DFT results

hexagonal CuCo in P-6m2, hexagonal (-1.6% uniaxial deformation along [11-20]) was studied in PBEsol, where its net magnetic moment μ equals 0.8 Bohr magnetons per atom.
Within PBEsol, Fe2PtNi in P4mm is found to have a net magnetic moment μ of 1.6 Bohr magnetons per atom.
rhombohedral Ti2NiCoCa6O12 in R32, rhombohedral was studied in LDA, where its net magnetic moment μ equals 0.2 Bohr magnetons per atom.
Li3Gd2Os in P63/mmc was studied in PBE+U, where its net magnetic moment μ equals 2.4 Bohr magnetons per atom.
Within SCAN, tetragonal Al2CuPtCo2 in P-4m2, tetragonal is found to have a net magnetic moment μ of 0.7 Bohr magnetons per atom.
Within PBE, orthorhombic VLi2Se2 in I222, orthorhombic is found to have a net magnetic moment μ of 0.5 Bohr magnetons per atom.
cubic ZrHfSrEuO6 in F-43m, cubic (at p = 2 GPa) was studied in r2SCAN, where its net magnetic moment μ equals 0.7 Bohr magnetons per atom.
monoclinic VNi2K4O6 in C2/m, monoclinic was studied in PBE+U, where its net magnetic moment μ equals 0.1 Bohr magnetons per atom.
tetragonal Zn2EuNa in P4/mmm, tetragonal was studied in WC, where its net magnetic moment μ equals 0.0 Bohr magnetons per atom.
CoAl in R-3m (-1% biaxial strain in the (0001) plane) was studied in PBEsol, where its net magnetic moment μ equals 0.3 Bohr magnetons per atom.
tetragonal Fe2As in P4/nmm, tetragonal was studied in LAK, where its net magnetic moment μ equals 0.0 Bohr magnetons per atom.
Within r2SCAN, orthorhombic VSeNbO6 in Ima2, orthorhombic is found to have a net magnetic moment μ of 0.0 Bohr magnetons per atom.